Simulation summary

CaGa2As2O7 [R32] was studied in r2SCAN+rVV10 (remark: doubtful: it includes the strain energy of another functional's geometry), where its formation energy equals -2.04 eV/atom.
Within DFT (r2SCAN), PdNi₂Zn₃ [P4/mmm] is found to have a formation energy of -0.35 eV/atom.
Within SevenNet-0 (machine-learned potential), Mg₆Sc₆Zr₂Ti [Fmmm] is found to have a formation energy of -0.02 eV/atom.
Within r2SCAN+SOC, Ga5PAs3Sb [Cm] (remark: doubtful: it includes the strain energy of another functional's geometry) is found to have a formation energy of -0.40 eV/atom.
YScSi [I4/mmm] was studied in SevenNet-l3i5 (machine-learned potential), where its formation energy equals -0.67 eV/atom.
TaW₇As₈ [Cm] was studied in DFT (PBEsol), where its formation energy equals -0.07 eV/atom.
Within DFT (r2SCAN), CoPt₂O₆ [P3̄1m] is found to have a formation energy of -0.66 eV/atom.
Within r2SCAN+rVV10, TaNi₅ [C2/m] is found to have a formation energy of -0.20 eV/atom.
LaRhSi₂ [Cmcm] was studied in SOGGA (remark: doubtful: it includes the strain energy of another functional's geometry), where its formation energy equals -1.02 eV/atom.
Within DFT (PBEsol), InAlNSb [P3m1] is found to have a formation energy of -0.01 eV/atom.
SrMg2O3 [Immm] was studied in PBEsol+D3 (remark: doubtful: it includes the strain energy of another functional's geometry), where its formation energy equals -2.89 eV/atom.
Within PET-OMat-S+D3(BJ) (machine-learned potential), Mg10SeSTe8 [C222] is found to have a formation energy of -0.90 eV/atom.
Within DFT (PBEsol), NbV₃O₁₀ [P1] (remark: doubtful: it relaxed to a cell whose proportions differ from the given one's by over 8%) is found to have a formation energy of -2.41 eV/atom.
Within DFT (PBEsol), HfIr₂In [I4/mmm] is found to have a formation energy of -0.64 eV/atom.
MgLaPd4In2 [R-3m] was studied in DFT (r2SCAN), where its formation energy equals -0.74 eV/atom.
Within vdW-DF-cx, Ca₃Pt₂In₃ [P6̄2m] (remark: doubtful: it includes the strain energy of another functional's geometry) is found to have a formation energy of -0.67 eV/atom.